Computed values

With r2SCAN+SOC, we obtain for InSrRb₂ (space group P4/mmm, #123) a calculated band gap of 0.00 eV.

Calculations on Zn₂Pt₂Ba (space group I4/mmm, #139) (+3.38% [100]/[001] shear strain) with DFT (r2SCAN) yield a lowest q = 0 optical phonon frequency ν_opt (minus sign if imaginary) of 63.85 cm-1.

With B3PW91, we obtain for dimagnesium titanate (space group Imma, #74) a calculated smallest direct gap of 5.481 eV.

With hybrid DFT (HSE06), we obtain for Mn₂EuP₂ (space group P3̄m1, #164) (keeping the EuMn₂As₂ lattice) a net magnetization of 3.40 μB/atom.

Calculations on CaRbCsBr₄ (space group I4mm, #107) (keeping the CsRbCaCl₄ lattice) with DFT (LDA) yield a calculated band gap of 4.18 eV.

Calculations on Cd₂CaGeSi (space group I4mm, #107) with HSE12+SOC yield a calculated band gap of 0.00 eV.

Calculations on ordered LiMg₀.₅Zn₀.₅Sb (space group P4̄m2, #115) with DFT-PBEsol yield a calculated band gap of 0.84 eV.

Calculations on Al₂Te₄Se (space group I4/m, #87) with DFT (r2SCAN) yield a reciprocal of the direction-averaged inverse hole effective mass of 0.464 m_e, a maximum zone-centre vibrational frequency of the computational cell of 346.7 cm-1 and a mixing enthalpy with respect to I4/m Al₂Se₅ and I4/m Al₂Te₅ of 98.35 meV per atom.

With DFT-PBEsol, we obtain for HfZrCSe (space group R3m) (on the lattice of HfZrCS) a (ρλ)_c of 148.3 10⁻¹⁶ Ω m².

Calculations on ditantalum silicide (space group I4/mcm, #140) (-1.2% [100] uniaxial strain) with MACE-MPA-0 (machine-learned potential) yield a volume of 16.1 Å³/atom.

Calculations on Ca2CdZnO4 (space group I-42m) with PET-OMat-S (machine-learned potential) (remark: doubtful: it relaxed to a cell whose proportions differ from the given one's by over 8%) yield a volume of 16.1 Å³/atom.

With DFT-PBEsol, we obtain for Ge₂Si (space group I4̄m2, #119) (+1.5% [001]/[110] shear strain) a calculated band gap of 0.35 eV.

With HISS, we obtain for perovskite-type Rh₃SmB a calculated band gap of 0.00 eV.

Calculations on RuTi₂B₂ (space group P4/mbm, #127) with DFT-PBEsol (remark: doubtful) yield a basal-plane ρ_e-ph at room temperature of 40.42 micro-ohm cm, a phonon-limited electrical resistivity ρ_c at room temperature of 15.57 micro-ohm cm, an electron-phonon coupling constant λ of 0.142 and an electron mean free path at room temperature of 20.61 nm.

Calculations on AlNiMnW (space group F4̄3m, #216) (+4.5% [001]/[110] shear strain) with DFT-PBEsol yield a lowest q = 0 optical phonon frequency ν_opt (minus sign if imaginary) of 165.9 cm-1.

With DFT (r2SCAN), we obtain for ordered YScSe₁.₅S₀.₅ (space group Pm, #6) a mean interatomic distance between selenium and its 6 nearest neighbouring atoms of 2.836 Å and a mean interatomic distance between sulfur and its 6 nearest neighbouring atoms of 2.662 Å.